Calculated properties

r²SCAN+rVV10 run on P-3m1 Pr2O2Se(0001) on R-3c Al2O3(0001) finished: interfacial work of separation = 1.78 J/m^2, shortest distance across the interface = 1.80 Å, potential step due to the interface dipole = -0.773 eV
r²SCAN+rVV10 run on tetragonal CoPt(001) with a cubic V(100) overlayer finished: interfacial work of separation = 4.71 J/m^2, shortest distance across the interface = 2.46 Å, contact potential difference (CPD) = -1.40 eV
dielectric-dependent PBE0 run on a-Al2Hf2O7 on a GaN substrate (remark: a learned potential made the glass) finished: calculated insulator bandgap Eg = 6.64 eV
r²SCAN+rVV10 run on tetragonal MgAs4(100) with a hexagonal YGa2(10-11) overlayer, fit 2 (remark: this method failed a lab check: work of separation) finished: interfacial work of separation = 1.04 J/m^2